DFT results

[rev-vdW-DF2] CCOH* on Cu(111): d(C_ads–Cu_surf), shortest = 1.96 Å, length of the C–C bond in the adsorbed state = 1.29 Å, d_C–O of the adsorbed species = 1.31 Å, d_O–H of the adsorbed species = 0.98 Å